Computed values

Compound & Symmetry & Functional & Result \\
\hline
rhombohedral Cd$_7$S$_2$Se$_5$ & R-3m & MACE-MPA-0 (machine-learned potential) & elastic stiffness constant C$_{44}$ 29.09 GPa \\
HfZrGe2O8 & P2 & MACE-MPA-0 (machine-learned potential) & formation enthalpy -2.62 eV atom⁻¹ \\